DFT results

hybrid DFT (HSE06) predicts that C replacing O (CO) in hexagonal La2O3 (charge 0, spin 1, on the O site with 6 La at a mean 2.73 Å, about C2h symmetry, nucleus: La with 6 O at 2.34 to 2.76 Å and 1 C at 2.79 Å, 2.79 Å from the atom with the most spin, mean of 4 alike) has a net spin on the atom (in its Voronoi cell) of 0.044 electrons, a net s spin on the atom (in its PAW sphere) of 0.003 electrons, a net p spin on the atom (in its PAW sphere) of 0.011 electrons, a net d spin on the atom (in its PAW sphere) of 0.010 electrons and a net f spin on the atom (in its PAW sphere) of 0.006 electrons.